{"compound": "Al-substituted polar orthorhombic HfO2 with Al on 12.5% of cation sites and 3.12% of the O sites vacant to compensate it", "system": "(001)-oriented film at -2% biaxial strain, single Hf28Al4O62 special quasirandom structure, lowest unconstrained polarization-switching path found for 32 formula units", "method": "r2SCAN+rVV10", "remark": "not checked against measurements; a more distorted form of the stress-free polar phase is lower", "polarization reversal barrier [meV per formula unit]": 5.9}
{"compound": "oxygen-deficient, yttrium-doped HfO2 in the polar Pca21 structure (compensating vacancies on 3.12% of O sites, dopants on 12.5% of cation sites and filling adjacent cation layers one by one along the c axis)", "system": "homogeneous switching, Pca2_1 → Pbcm → Pca2_1 with O crossing the cation planes, stress-free Hf28Y4O62 cell", "method": "DFT (LDA)", "remark": "not checked against measurements; a more distorted form of the stress-free polar phase is lower; includes an atom's hop to another site", "polarization reversal barrier [meV per formula unit]": 168.6, "energy of the switched state relative to the initial state, with the dopant sites unchanged [meV per formula unit]": 18.5, "half the switched polarization along c [μC cm⁻²]": 71.7}
{"compound": "wurtzite Al0.67Sc0.33N with Zn on 2.08% of the cation sites and Si on 2.08% of the cation sites", "system": "stress-free, one quasi-random Al30Sc16SiZnN48 cell, uniform polarization reversal through the layered hexagonal structure", "method": "HSE06 on r2SCAN+rVV10 geometries", "remark": "not checked against measurements", "polarization reversal barrier [meV per formula unit]": 85.8}
{"compound": "polar orthorhombic (Pca21) Hf0.75Zr0.25O2 with Ti on 6.25% of the cation sites", "system": "stress-free, one quasi-random Hf23Zr7Ti2O64 cell, uniform polarization reversal with the polar and spacer layers swapping roles", "method": "DFT-r2SCAN", "remark": "not checked against measurements; another path to the same state is lower", "polarization reversal barrier [meV per formula unit]": 44.8}
{"compound": "polar orthorhombic (Pca21) ZrO2 with Sr on 6.25% of the cation sites and Ta on 12.5% of the cation sites", "system": "stress-free, one quasi-random Zr26Ta4Sr2O64 cell, uniform polarization reversal through the tetragonal structure", "method": "HSE06 on r2SCAN+rVV10 geometries", "remark": "not checked against measurements; probably an upper bound; the tetragonal structure is distorted", "polarization reversal barrier [meV per formula unit]": 30.0}
{"compound": "cation-codoped polar orthorhombic Hf0.5Zr0.5O2 containing Sr (3.12% of cation sites) and W (3.12% of cation sites)", "system": "zero external stress, one special quasi-random Hf15Zr15SrWO64 cell, domain-wall-free switching with interchange of the spacer and polar layers", "method": "r2SCAN+rVV10", "remark": "not checked against measurements", "polarization reversal barrier [meV per formula unit]": 47.9, "energy of the switched state relative to the initial state, with the dopant sites unchanged [meV per formula unit]": 0.6, "half the switched polarization along c [μC cm⁻²]": 52.6}
{"compound": "polar orthorhombic (Pca21) ZrO2 with Ca on 6.25% of the cation sites and Mo on 6.25% of the cation sites", "system": "stress-free, one quasi-random Zr28Ca2Mo2O64 cell, uniform polarization reversal with oxygen crossing the cation planes, through Pbcm", "method": "DFT-r2SCAN", "remark": "not checked against measurements", "polarization reversal barrier [meV per formula unit]": 125.9, "energy of the switched state relative to the initial state, with the dopant sites unchanged [meV per formula unit]": 2.6, "half the switched polarization along c [μC cm⁻²]": 70.1}
{"compound": "wurtzite GaN alloyed with Mg and Hf at 8.33% and 8.33% of the cation sites, respectively", "system": "uniform switching path through layered-hexagonal, (0001) film, ε_biax = -2%, one quasirandom Ga40Mg4Hf4N48 cell", "method": "DFT-r2SCAN", "remark": "not checked against measurements", "polarization reversal barrier [meV per formula unit]": 538.4, "energy of the switched state relative to the initial state, with the dopant sites unchanged [meV per formula unit]": 3.9, "half the switched polarization along c [μC cm⁻²]": 135.1}